DFT results

With LAK on r2SCAN geometries, we obtain for a Ga atom (with a share of the trapped electrons; neighbours O at 1.81, 1.87 and 1.88 Å; nearest metal Ga at 2.71 Å; 1.64 Å from the defect) at an O vacancy (charge 0; the missing O was bonded to 2 Ga and 1 Zn; nearest metals Ga at 1.4 Å, Ga at 1.6 Å, Zn at 1.7 Å, Ga at 3.1 Å and Ga at 3.5 Å) in In-Ga-Zn oxide (amorphous, 1:1:4 metal atomic ratio) (remark: such values missed their lab check; a learned potential made the glass; the sign means little, as η is near 1) a ⁷¹Ga quadrupolar coupling constant C_Q of -9.0 MHz and a quadrupolar asymmetry parameter η$_Q$ of 0.84. Calculations on a Ga atom (bonded to 4 O; 2.43 Å from the defect) at interstitial H (charge -1; as a hydroxyl; nearest metals Ga at 2.4 Å, Zn at 2.6 Å, In at 2.6 Å, Ga at 3.0 Å and Ga at 3.1 Å) in amorphous InGaZnO4 of low density (4.75 g/cm³) with HSE06 on r2SCAN geometries (remark: such values missed their lab check; a learned potential made the glass; metals trap two of the electrons, and in HSE06 such forms are almost never as stable as charge +1; includes a lasting rearrangement of the glass) yield a ⁷¹Ga quadrupolar coupling constant C_Q of 28.7 MHz.